{"formula": "wurtzite GaN", "sg": "P63mc", "case": "interstitial Au, charge 0, spin 1/2, about C1 symmetry, nucleus: Ga with 2 N at 1.90 to 1.91 Å, 1 Au at 2.29 Å and 3 Ga at 2.50 to 2.72 Å, part of the defect and with the most spin", "xc": "r2SCAN on HSE06 geometries", "remark": "the isotropic part lacks core polarization; in a test radical the isotropic part was over 25% off the all-electron value", "A_iso(⁶⁹Ga) [MHz]": 2879, "⁶⁹Ga anisotropic hyperfine parameter b (A∥ = a + 2b) [MHz]": 90.6}
{"formula": "monoclinic gallium sesquioxide", "case": "Au on the Ga site, charge -1, spin 1/2, on the Ga site with 6 O at a mean 2.00 Å, about C1 symmetry, nucleus: Ga with 4 O at 1.80 to 1.86 Å, 3.38 Å from the atom with the most spin", "xc": "HSE06 hybrid DFT", "remark": "the isotropic part lacks core polarization", "A_iso(⁶⁹Ga) [MHz]": 11.4, "⁶⁹Ga anisotropic hyperfine parameter b (A∥ = a + 2b) [MHz]": 1.96}